Calculated properties

compound, symmetry, theory, result, experimental value
ZrSn₂O₄, P4/nmm, r2SCAN+rVV10, calculated density 6.51 g/cm3; energy relative to competing phases 66 meV/atom; cohesive energy (E_coh) 5.87 eV per atom, -
LaGaO₂, Pnma, r²SCAN, calculated density 6.00 g/cm3; energy relative to competing phases 127 meV/atom; cohesive energy (E_coh) 5.77 eV per atom, -
MgAu2Al, Fm-3m, r²SCAN, calculated density 11.10 g/cm3; cohesive energy (E_coh) 3.52 eV per atom; N(EF) 0.25 per eV per atom, -
MgMoO, Ima2, r²SCAN, calculated density 5.53 g/cm3; energy relative to competing phases 908 meV/atom; cohesive energy (E_coh) 4.47 eV per atom; N(EF) 0.33 per eV per atom, -
PuCuHg, P4/mmm, r²SCAN, calculated density 13.69 g/cm3; energy relative to competing phases 185 meV/atom; cohesive energy (E_coh) 2.60 eV per atom; N(EF) 1.29 per eV per atom, -
Al₂IrO₆, P-31m, r²SCAN, calculated density 6.85 g/cm3; energy relative to competing phases 93 meV/atom; cohesive energy (E_coh) 5.56 eV per atom, -
CoPt₂, I4₁/amd, r²SCAN, calculated density 17.53 g/cm3; energy relative to competing phases 26 meV/atom; cohesive energy (E_coh) 5.49 eV per atom; N(EF) 0.80 per eV per atom, -
BiVO4, P3121, r²SCAN, calculated density 5.55 g/cm3; cohesive energy (E_coh) 5.04 eV per atom, "BiVO4 (pucherite, Pbcn): density = 6.69 g/cm³"
Hf₄S₅, Cm, r2SCAN+rVV10, calculated density 8.77 g/cm3; energy relative to competing phases 15 meV/atom; cohesive energy (E_coh) 6.43 eV per atom; N(EF) 0.27 per eV per atom, -
Nb₈Ge, Fmmm, r²SCAN, calculated density 8.51 g/cm3; energy relative to competing phases 95 meV/atom; cohesive energy (E_coh) 6.22 eV per atom; N(EF) 0.83 per eV per atom, -
Sr₃SnOS₄, R3c, r²SCAN, calculated density 3.99 g/cm3; energy relative to competing phases 18 meV/atom; cohesive energy (E_coh) 4.62 eV per atom, -
Na₂Cd₂OTe₂, C2/m, r²SCAN, calculated density 5.03 g/cm3; energy relative to competing phases 96 meV/atom; cohesive energy (E_coh) 2.58 eV per atom, -